DFT results

We ran HSE06 ΔSCF on r²SCAN+rVV10 geometries on a surface O atom (bonded to Hf, and to Zr of the adsorbate; level with the adsorbate-free surface's top heavy atom) beside the adsorbed product of the step O-H* + ZrCp(NMe2)3 → O-Zr(C5H5)(NMe2)2* + HNMe2 on amorphous HfO2 with 6.7 OH per nm² (coverage 0.84 per nm²) (remark: its lab check passed, but had no case like this; one small patch, and a learned potential made the glass; the product may have lower forms) and found that its O 1s core ionization energy (relative to the vacuum level of the surface with no adsorbate, calibrated using one experimental peak) is 534.28 eV and its O 1s CLS relative to the substrate component is -0.07 eV.